1. CoSn2 (cobalt distannide) [I4/mcm, #140], +2.4% strain along [100], no Poisson relaxation: PET-OMat-S (machine-learned potential) wavenumber of the lowest-lying optical phonon at the Brillouin zone centre (negative if imaginary) 92.86 1/cm
2. LaBiO3 [R-3, #148]: DFT (r2SCAN) wavenumber of the lowest-lying optical phonon at the Brillouin zone centre (negative if imaginary) 92.29 1/cm, average κL at 300 K 2.114 W/mK, κph(300 K) perpendicular to the c axis 2.201 W/mK, lattice thermal conductivity parallel to c (300 K) 1.940 W/mK, average κL at 300 K (isotopically pure) 2.114 W/mK
3. Ru2Ir [P-6m2, #187]: HISS wavenumber of the lowest-lying optical phonon at the Brillouin zone centre (negative if imaginary) 86.66 1/cm
4. orthorhombic gadolinium scandate, +1% uniaxial deformation along [100]: rigid-ion Morse (force field) wavenumber of the lowest-lying optical phonon at the Brillouin zone centre (negative if imaginary) 66.65 1/cm